Simulation summary

A self-supporting film (orientation (111), thickness 1.53 nm) of CoSi2 (#225) (15 atomic layers, both faces Si-terminated and cut 0.77 Å above the next Co layer, 300 K, current along [10-1]) was studied in PBEsol on rescaled r2SCAN geometries (remark: not checked against measurements), where its width-normalised Sharvin conductance G_Sh/W equals 15.4 G₀/nm, its conductance per unit cross-section in the ballistic limit equals 0.776 ×10¹⁵ S/m², its ballistic conductance per unit area normalised by its bulk value equals 0.965 and its σ/σ_bulk in the constant relaxation time approximation with τ = τ_bulk equals 0.794.